{"compound": "Pd3AgCuAu3In4", "space_group": "No. 156", "method": "DFT (PBEsol)", "atomic volume [A^3/atom]": 17.0}
{"compound": "CaLaPd2P2", "space_group": "No. 12", "method": "r2SCAN meta-GGA", "atomic volume [A^3/atom]": 20.5}